Si(100)-(2×1), with one Cl on each dimer atom, surface Si atom (bonded to Cl and 2 Si, and to B of the adsorbate; 1.9 Å below the adsorbate-free surface's top heavy atom) beside reacted BH3 (inserted into a surface Si-Si bond), coverage 0.85 per nm² / HSE06 ΔSCF on r2SCAN+rVV10 geometries (remark: its lab check passed, but had no case like this; other products may be lower) / Si 2p3/2 BE (vs. E$_{vac}$ of the adsorbate-free surface, one-point calibration to experiment) 105.62 eV / XPS chemical shift of Si 2p3/2 from the substrate component 0.55 eV